{"compound": "conversion of star-type C4* to CCC* by loss of C* on the (211) face of Rh", "system": "star-C4: three bare carbon atoms around a fourth", "method": "rev-vdW-DF2", "breaking C–C bond length in the transition state [angstrom]": 1.85, "abs(ν_imag) at the TS, rigid slab [1/cm]": 389, "q_ads(TS), net Bader charge [e]": -1.14, "ZPE(TS) − ZPE(reactant state) [eV]": -0.06}
{"compound": "low quartz (silicon(IV) oxide)", "system": "Fe-for-Si substitution, charge -2, spin 2, about C2 symmetry, nucleus: O with 2 Si at 1.61 to 1.65 Å, 4.35 Å from the atom with the most spin, mean of 2 alike", "method": "r²SCAN on HSE06 geometries", "¹⁷O quadrupole coupling constant [MHz]": -4.66, "net unpaired spin inside the atomic Voronoi polyhedron [electrons]": 0.003}